TiSi2-type titanium digermanide (010), 10.7 Å thin film by WC → electron work function 4.62 eV
Sc1 Zn6 Zr2, slab model of the (101̄0) surface, t_film ≈ 13 Å, surface ∥ parent {11-20}_hex, Li replacing the outermost Zn by DFT (LDA) → electron work function 3.52 eV
Ca1 I1 Mg1 Sb1, Bi(Ca) in a sheet, 1 in every 8 substituted by DFT (r2SCAN) (remark: doubtful) → electron work function 4.32 eV
Mg3Au2Zn2 (space group Cmmm), (100) surface, 10.1 Å film by DFT (PBEsol) → electron work function 4.19 eV
YWC2 (space group Pnma), (110) surface, 4.3 Å film by DFT (r2SCAN) → electron work function 3.65 eV
PdS (space group P63/mmc), (11-20) surface, 9.0 Å film by DFT (PBEsol) → electron work function 5.17 eV
Ba1 In3 Zn1 (100) (space group I4mm, #107), 4.7 Å thin film by DFT (PBEsol) → electron work function 3.68 eV
PdAu8Zn6 (space group R-3), (0001) surface, 10.6 Å film by SOGGA → electron work function 4.87 eV
Hf1 Mn2 Ti3 (110) (space group P4/mmm, #123), 8.5 Å thin film by HISS (remark: doubtful: a missing or small moment may come from starting with too little spin, or none) → electron work function 4.20 eV
Hf2 Sn1, slab model of the (001) surface, ≈14 Å thick, Hf → Zr substitution at the outermost Hf sites by TM → electron work function 3.76 eV
Ca1 Ga2 Pt2, slab model of the (100) surface, with a thickness of about 8 Å, orientation given in the ordered crystal's own axes by r2SCAN-L → electron work function 3.81 eV
Al2 Rh1 Ru1 (110) (space group Fm3̄m, #225), 10.5 Å thin film by hybrid DFT (HSE06) → electron work function 4.75 eV
FeIr2 (space group C2/m), (001) surface, 12.1 Å film by r2SCAN+rVV10 (remark: not the ground state) → electron work function 5.28 eV
N4 Ta1 Zr4 (001) (space group I4/m, #87), 9.2 Å thin film by rev-vdW-DF2 → electron work function 3.26 eV
Sc3 Se1 (001) (space group Cmcm, #63), 4.2 Å thin film by DFT (LDA) → electron work function 3.15 eV
Al6 Co5 Ru1 (010) (space group Cmmm, #65), 6.0 Å thin film by DFT (r2SCAN) → electron work function 4.82 eV
Au1 Cu1 Sn1 (110) (space group F4̄3m, #216), 10.7 Å thin film by DFT (PBEsol) → electron work function 4.65 eV
Ti1 V3 (001) (space group P4/nmm, #129), 12.5 Å thin film by DFT (r2SCAN) → electron work function 3.40 eV
Al1 Si1 Ta4 (100) (space group I422, #97), 12.4 Å thin film by WC → electron work function 3.92 eV
As1 Se5 Y6 (010) (space group C2/m, #12), 12.1 Å thin film by DFT (PBEsol) → electron work function 2.83 eV
Ca2 Pd6 Si1 (0001) (space group R3̄m, #166), 15.1 Å thin film by DFT (r2SCAN) → electron work function 4.52 eV
Ag3 Cu2 (110) (space group P4mm, #99), 6.1 Å thin film by DFT (LDA) → electron work function 4.89 eV
Au1 Co1 Hf2 (010) (space group P2₁/m, #11), 6.2 Å thin film by rMS-RPBEl → electron work function 3.82 eV
Ga4 La1 Ti2, slab model of the (100) surface, with a thickness of about 14 Å, orientation given in the ordered crystal's own axes by AM05 → electron work function 4.06 eV
As1 C2 Ga1 Mn4 (112̄0) (space group P6̄m2, #187), 4.4 Å thin film by DFT (r2SCAN) → electron work function 4.56 eV
Mn4 Nb1 P2 (001) (space group P4₂/mnm, #136), 5.4 Å thin film by DFT (r2SCAN) → electron work function 4.55 eV
Mo1 N1 Ta1 (112̄0) (space group R3m, #160), 7.4 Å thin film by hybrid DFT (HSE06) → electron work function 3.75 eV
Ag2 Cu1 Se4 Sn1 (100) (space group I4̄, #82), 5.9 Å thin film by DFT (PBEsol) → electron work function 5.07 eV
polonium (Po) (space group Pm3̄m, #221), (311) surface, 7.0 Å thin film by DFT (r2SCAN) → electron work function 4.75 eV
Be6NiZn (space group R-3m), (11-20) surface, 3.7 Å film by r2SCAN+rVV10 → electron work function 5.00 eV
C2 N1 Zr6, slab model of the (101) surface, t_film ≈ 10 Å, surface ∥ parent {301}_tet, Ge replacing the outermost C by HSE12s (remark: doubtful: this k-mesh is coarse for a metal) → electron work function 4.82 eV
Ga2 Nb1 Ta2 (100) (space group P4/mbm, #127), 6.8 Å thin film by hybrid DFT (HSE06) → electron work function 4.27 eV